Computed values

DFT-r2SCAN predicts that S-doped Σ11 (113)[11̄0] symmetric tilt grain boundary in fcc Rh (Rh substitutional site, 1.3 Å off the boundary plane, 1 solute/0.84 nm²) (remark: this method missed its lab check) has a solute binding energy relative to a substitutional site in bulk Rh, negative if bound of -0.63 eV.